sodium copper chloride (Na4CuCl5) [No. 12] by DFT-r2SCAN => stabilisation energy of the self-trapped hole relative to the delocalised hole 1.30 eV, self-trapped hole level depth 2.37 eV
lead ruthenium oxide (Pb3Ru4O13) [No. 51] by DFT-r2SCAN => mass density 7.67 g/cm³, ΔE vs. competing phases -15 meV atom⁻¹, E_coh 4.74 eV atom⁻¹
Al3TaO7 [P-1], (-241) surface by DFT-r2SCAN => surface energy per unit area 0.94 J/m²
Ba2Sr2Ni8V8O31F [No. 1] by r²SCAN+U => shear elastic modulus 49 GPa, elastic modulus 127 GPa